Computed values

Q: What does RPA@r²SCAN give for MgAg5Zn2 (I4/mmm)?
A: The formation energy from the elements is -0.08 eV/atom.